Computed values

We ran PET-MAD (a learned potential) on oxygen on Ir(111) at +3% strain and found that its E_ad of O at 1/4 ML coverage is -3.00 eV, its ΔE_ads(O, 1/4 → 1/2 ML) is -2.29 eV, its differential O chemisorption energy (1/2 → 1 ML) is -1.16 eV and its O–surface stretching frequency at 1/4 ML is 437 cm-1. We ran RPA (VASP, free layers: 2, layers: 4) on O-covered Rh(111) under a strain of +2% and found that its E_ad of O at 1/4 ML coverage is -2.06 eV.